the aqueous cleavage of the Si-N bond of Si(SiH3)(NH2)2-NHSiH3 (a cluster model of silicon-rich nitride) by HF with H3O⁺, 3 further explicit waters, etchant at 1 mol/L, its parts already together, associative path | ωB97M-V/SMD//B3LYP-D4 (remark: this method missed its lab check) | ΔG of adduct intermediate IM4 with respect to the separate reactants at 25 °C: -120.1 kJ mol⁻¹ | free energy of TS5 (Si-N bond breaking) at 25 °C with respect to the separated reactants: -105.6 kJ mol⁻¹ | relative free energy of the product complex (PC) at 25 °C, with the sum of the isolated reactants set to zero: -131.7 kJ mol⁻¹